Calculated properties

SiC (space group #156), substitutional tungsten impurity at the silicon site (site 1 of 5), 1 of 20 replaced by SCAN+rVV10 → net magnetic moment of the simulation cell (spin only) 1.937 μ_B, largest local spin magnetic moment μ_spin 1.266 μ_B
Ag2FeGeSe4 (space group Pm), Al substituting for Ge, 1 in 4 by r²SCAN (remark: doubtful) → net magnetic moment of the simulation cell (spin only) 0.060 μ_B, largest local spin magnetic moment μ_spin 3.487 μ_B